Crystal  Symmetry  Method  Remark  Result
hcp calcium metal  -  r²SCAN + Boltzmann transport  -  phonon-limited resistivity at 295 K (along a) 8.72 μΩ cm; phonon-limited resistivity at 295 K (along c) 6.94 μΩ cm; phonon-limited resistivity at 295 K (averaged over directions) 8.03 μΩ cm
trigonal CuNiSb2  P-3m1  PBEsol + Boltzmann transport  the same calculation in r2SCAN missed its lab check  phonon-limited resistivity at 295 K (along a) 7.38 μΩ cm; phonon-limited resistivity at 295 K (along c) 12.4 μΩ cm; phonon-limited resistivity at 295 K (averaged over directions) 8.54 μΩ cm
tetragonal ZnCdPt2  P4/mmm  PBEsol + Boltzmann transport  the same calculation in r2SCAN missed its lab check  phonon-limited resistivity at 295 K (along a) 3.69 μΩ cm; phonon-limited resistivity at 295 K (along c) 2.53 μΩ cm; phonon-limited resistivity at 295 K (averaged over directions) 3.20 μΩ cm
cubic PbCdNa2  F-43m  r²SCAN + Boltzmann transport with electron-phonon scattering  this method missed its lab check  phonon-limited resistivity at 295 K 22.0 μΩ cm; electron mean free path at 295 K, as ρλ over the phonon-limited resistivity 29.5 nm
tetragonal diplatinum silicide  -  RPBE + Boltzmann transport  the same calculation in r2SCAN missed its lab check  phonon-limited resistivity at 295 K (along a) 5.23 μΩ cm; phonon-limited resistivity at 295 K (along c) 3.76 μΩ cm; phonon-limited resistivity at 295 K (averaged over directions) 4.63 μΩ cm
YNi2Si2  I4/mmm  RPBE + Boltzmann transport  the same calculation in r2SCAN missed its lab check  phonon-limited resistivity at 295 K (along a) 22.1 μΩ cm; phonon-limited resistivity at 295 K (along c) 12.0 μΩ cm; phonon-limited resistivity at 295 K (averaged over directions) 17.3 μΩ cm
α-elemental magnesium  -  PBEsol + Boltzmann transport  -  phonon-limited resistivity at 295 K (along a) 3.94 μΩ cm; phonon-limited resistivity at 295 K (along c) 3.34 μΩ cm; phonon-limited resistivity at 295 K (averaged over directions) 3.72 μΩ cm
rhombohedral indium triphosphide (InP3)  R-3m  r²SCAN + Boltzmann transport with electron-phonon scattering  this method missed its lab check  phonon-limited resistivity at 295 K (along a) 86.2 μΩ cm; phonon-limited resistivity at 295 K (along c) 73.1 μΩ cm; phonon-limited resistivity at 295 K (from the conductivity's mean over directions) 81.3 μΩ cm; electron mean free path at 295 K, as ρλ over the phonon-limited resistivity 11.1 nm